DFT results

formula, theory, remark, "ΔE_sub (Ti from Ti(s), Nb to Nb(s)) [eV]", ΔE_seg (this site minus the equivalent site at 4.1 Å depth) [eV]
one Ti atom filling a single Nb vacancy 0.7 Å beneath the Si-terminated (10-12) facet of NbSi2, rev-vdW-DF2, this method missed its lab check on pure metals, -0.09, -0.13